Formula  Space group  Functional  Remark  Result
PdIn  Pm-3m  MACE-MPA-0 (machine-learned potential)  -  longitudinal wave speed c_L in a polycrystal 3.636 km s⁻¹; S-wave velocity of the polycrystalline material 1.517 km s⁻¹; Debye temperature from elastic constants 195.5 K
Ca2Nb2O7 (calcium pyroniobate)  Cmc21, no. 36  SevenNet-l3i5 (machine-learned potential)  without LO-TO splitting  highest-frequency Γ mode without LO–TO splitting 854 1/cm